Computed values

HSE run on m-ZrO2(001) on a-SiO2, Si atom (bonded to 4 O at 1.61 to 1.65 Å; 6.7 Å into the amorphous SiO2 from the interface) in a stack (remark: one small model of the interface) finished: ground-state Si partial charge from intrinsic atomic orbitals = 1.86 e